DFT results

crystal & system & functional & remark & nuclear quadrupole coupling constant C_Q of ¹⁷O [MHz] \\
\hline
amorphous InGaZnO4 of low density (5.53 g/cm³) & O atom (bonded to 1 In, 1 Ga and 2 Zn; 3.03 Å from the defect) at an O vacancy (charge 0; the missing O was bonded to 2 In and 1 Ga; nearest metals In at 1.5 Å, Ga at 1.7 Å, In at 2.5 Å, Zn at 3.2 Å and In at 3.5 Å) & LAK on r2SCAN geometries & such values missed their lab check; a learned potential made the glass & 2.85 \\